First-principles data

r2SCAN gives Sc3Ti5SbO16 (C2/m) an E_f of -3.24 eV per atom.